Computed values

Task: estimate the r2SCAN+rVV10 result for polar orthorhombic (Pca21) HfO2 with Sm on 6.25% of the cation sites and compensating vacancies on 1.56% of the O sites (stress-free, one quasi-random Hf30Sm2O63 cell).
Answer: Bader charge of Sm (average) 2.19 e, Bader charge of Hf (average) 2.73 e and Bader charge of O (average) -1.37 e

Q: What does r2SCAN+rVV10 give for t-ZrO₂:Sm (P42/nmc) with 6.25% Sm on the cation sublattice and 1.56% charge-compensating V_O on the O sublattice (0 GPa, Zr₃₀Sm₂O₆₃ quasirandom supercell, single configuration)?
A: The Bader charge of Sm (average) is 2.22 e, the Bader charge of Zr (average) is 2.69 e and the Bader charge of O (average) is -1.35 e.

Q: What does r2SCAN+rVV10 give for Sm-doped antipolar orthorhombic Pbca ZrO₂ with 18.8% Sm on the cation sites and 4.69% charge-compensating O vacancies on the O sites (0 GPa, Zr₂₆Sm₆O₆₁ quasirandom supercell, single configuration) (remark: a more distorted form of the stress-free antipolar phase is lower)?
A: The Bader charge of Sm (average) is 2.20 e, the Bader charge of Zr (average) is 2.67 e and the Bader charge of O (average) is -1.36 e.

Q: What does r2SCAN+rVV10 give for t-HfO₂:Sm (P42/nmc) with 12.5% Sm on the cation sublattice and 3.12% charge-compensating V_O on the O sublattice (0 GPa, Hf₂₈Sm₄O₆₂ quasirandom supercell, single configuration) (remark: the tetragonal cell is distorted, and is tetragonal only on average; nearer to cubic than to tetragonal)?
A: The Bader charge of Sm (average) is 2.21 e, the Bader charge of Hf (average) is 2.73 e and the Bader charge of O (average) is -1.38 e.